First-principles data

formula; symmetry; system; theory; atomic volume [Å³/atom]
CaLaYCu6; P6/mmm; -; DFT-r2SCAN; 19.3
Sr5CaCd4; P4/mmm; +1% biaxial strain in the (001) plane; DFT-r2SCAN; 36.5
Zn2Sn2Se3Te; P4mm; -; DFT-PBEsol; 23.6
AgCu2MnSe4; Ama2; -; MACE-MPA-0 (machine-learned potential); 23.1